DFT results

MgCd3S4 (P-43m), In on Cd's site | a hydrogen-like model (on r2SCAN+rVV10's band mass) (remark: a hydrogen-like estimate) | E$_{C}$ − E$_{D}$ 0.04 eV | ionization energy of the deepest defect level, measured from the nearer band edge 0.04 eV